GFN1-xTB (tight binding) predicts that N substituting for C (site 3 of 5) in TaSi4C5 (R3m) (1 in 20) has a density of electronic states g(E) within roughly 0.4 eV on either side of the Fermi level of 0.226 states/eV per atom.

optB88-vdW predicts that CaF2-type CoSi2 has a density of electronic states g(E) within roughly 0.4 eV on either side of the Fermi level of 0.349 states/eV per atom.

LDA predicts that Cl_S (next to 3 Mo) in TaMoS4 (P-6m2) (with 25% chlorine) has a density of electronic states g(E) within roughly 0.4 eV on either side of the Fermi level of 0.674 states/eV per atom.

PBE+D3(BJ) predicts that VSe2 (P-3m1) has a density of electronic states g(E) within roughly 0.4 eV on either side of the Fermi level of 0.637 states/eV per atom and a largest single-site spin moment (m_max) of 0.452 Bohr magnetons.

GGA-PBE gives β-tin Si (I41/amd) a density of electronic states g(E) within roughly 0.4 eV on either side of the Fermi level of 0.392 states/eV per atom.

PBE+D3(BJ) predicts that I substituting for Se (next to 2 Sn and 1 Zr) in ZrSnSe4 (P2/m) (1 in 16) has a density of electronic states g(E) within roughly 0.4 eV on either side of the Fermi level of 0.210 states/eV per atom.

r²SCAN gives Cl_C in TaNbCN (R3m) (substitution level 1/7) a density of electronic states g(E) within roughly 0.4 eV on either side of the Fermi level of 0.353 states/eV per atom.

GGA-PBE predicts that Cd_Zn in PdZnAl4 (I422) (substitution level 1/4) has a density of electronic states g(E) within roughly 0.4 eV on either side of the Fermi level of 0.352 states/eV per atom.

GGA-PBE predicts that LuTiSi (P4/nmm) has a density of electronic states g(E) within roughly 0.4 eV on either side of the Fermi level of 0.923 states/eV per atom.

LDA gives Vac_Se^{0} (next to 3 Ta) in TaMoSe4 (P-6m2) (cell size N_atoms = 24) (remark: doubtful: the average over energy may be far from the value at the Fermi level itself, and can even change the other way) a density of electronic states g(E) within roughly 0.4 eV on either side of the Fermi level of 0.336 states/eV per atom.

GGA-PBEsol gives Nb substituting for Hf in HfZr3N4 (Pm-3m) (1 in 4) a density of electronic states g(E) within roughly 0.4 eV on either side of the Fermi level of 0.298 states/eV per atom.

GGA-PBE predicts that Mo_W^{0} (next to 10 Si) in ordered W0.75Mo0.25Ge0.25Si1.75 (Amm2) (cell size N_atoms = 24) has a density of electronic states g(E) within roughly 0.4 eV on either side of the Fermi level of 0.153 states/eV per atom.

r²SCAN gives Sr2CuO3 (Immm) a density of electronic states g(E) within roughly 0.4 eV on either side of the Fermi level of 0.128 states/eV per atom.

r²SCAN predicts that H_i^{0} in ThCr2Si2 (I4/mmm) (cell size N_atoms = 25) has a density of electronic states g(E) within roughly 0.4 eV on either side of the Fermi level of 0.481 states/eV per atom, a total spin moment ms of the cell of 0.000 Bohr magnetons and a largest single-site spin moment (m_max) of 2.716 Bohr magnetons.

GGA-PBEsol gives Nb4RuAlC2 (P-3m1) a density of electronic states g(E) within roughly 0.4 eV on either side of the Fermi level of 0.493 states/eV per atom.

LDA gives Nb_Ta^{0} in ordered Ta0.5Nb0.5SF2 (P4/mmm) (cell size N_atoms = 32) a density of electronic states g(E) within roughly 0.4 eV on either side of the Fermi level of 0.445 states/eV per atom.

PBE+D3(BJ) gives Sb_Se (site 1 of 3) in ordered PtS0.5Se1.5 (P3m1) (substitution level 1/12) (remark: doubtful: the average over energy may be far from the value at the Fermi level itself, and can even change the other way) a density of electronic states g(E) within roughly 0.4 eV on either side of the Fermi level of 0.263 states/eV per atom.

PBE+D3(BJ) gives In substituting for Sn in Hf2SnTe6 (P-3m1) (1 in 4) a density of electronic states g(E) within roughly 0.4 eV on either side of the Fermi level of 0.357 states/eV per atom.

LAK predicts that W substituting for Ti (site 3 of 3) in HfTi5N6 (P2/m) (10% W) has a density of electronic states g(E) within roughly 0.4 eV on either side of the Fermi level of 0.395 states/eV per atom.

TPSS predicts that Vac_Al^{0} in AlBNSb (P3m1) (cell size N_atoms = 36) has a density of electronic states g(E) within roughly 0.4 eV on either side of the Fermi level of 0.101 states/eV per atom.

WC predicts that GeCSi6 (Pm) has a density of electronic states g(E) within roughly 0.4 eV on either side of the Fermi level of 0.106 states/eV per atom.

GGA-PBEsol gives Vac_Si^{0} (site 2 of 4) in ordered Zr0.5Ti0.5Si2 (Amm2) (cell size N_atoms = 30) a density of electronic states g(E) within roughly 0.4 eV on either side of the Fermi level of 0.294 states/eV per atom.

r²SCAN predicts that Cl_B (next to 4 Hf and 2 Ta) in HfTaB2 (P4/mmm) (substitution level 1/16) has a density of electronic states g(E) within roughly 0.4 eV on either side of the Fermi level of 0.266 states/eV per atom.

LDA (VWN) predicts that ordered Hf0.25Ti0.75 (P4/mmm) has a density of electronic states g(E) within roughly 0.4 eV on either side of the Fermi level of 1.729 states/eV per atom.

LDA predicts that Va_V^{0} in VSnO4 (Cmmm) (cell size N_atoms = 24) (remark: doubtful) has a density of electronic states g(E) within roughly 0.4 eV on either side of the Fermi level of 0.192 states/eV per atom.

LDA predicts that ordered Nb0.5Ta0.5Mo (I4/mmm) (ε_biaxial = -3%, strain plane (001)) has a density of electronic states g(E) within roughly 0.4 eV on either side of the Fermi level of 0.622 states/eV per atom.

PBEsol+D3(BJ) gives H_i^{0} in Na2H (P-3m1) (cell size N_atoms = 27) a density of electronic states g(E) within roughly 0.4 eV on either side of the Fermi level of 0.193 states/eV per atom.

r²SCAN predicts that Ge11C (P3m1) has a density of electronic states g(E) within roughly 0.4 eV on either side of the Fermi level of 0.097 states/eV per atom.

r²SCAN gives ordered Ta0.5Nb0.5Se4 (P422) a density of electronic states g(E) within roughly 0.4 eV on either side of the Fermi level of 0.243 states/eV per atom.

GGA-PBEsol predicts that ordered Zr0.5Ti0.5Si (P2_1/m) has a density of electronic states g(E) within roughly 0.4 eV on either side of the Fermi level of 0.371 states/eV per atom, a GH of 98.95 GPa, a VRH-averaged elastic modulus E of 243.9 GPa and a polycrystalline Poisson's ratio ν (Hill average) of 0.233.

r²SCAN gives Ga_Zn in MnZn (Pm-3m) (with 25% gallium) a density of electronic states g(E) within roughly 0.4 eV on either side of the Fermi level of 0.499 states/eV per atom, a spin polarisation near the Fermi level of -14.06 %, a total spin moment ms of the cell of 12.72 Bohr magnetons and a largest single-site spin moment (m_max) of 3.225 Bohr magnetons.

LDA gives Zn_Cu^{0} (site 3 of 3) in CuZnO2 (P3m1) (cell size N_atoms = 48) a density of electronic states g(E) within roughly 0.4 eV on either side of the Fermi level of 0.658 states/eV per atom.